When FeCo<sub>2</sub>Ni<sub>4</sub> [R-3m] is calculated with MACE-MPA-0 (machine-learned potential), the elastic constant C44 is 81.24 GPa.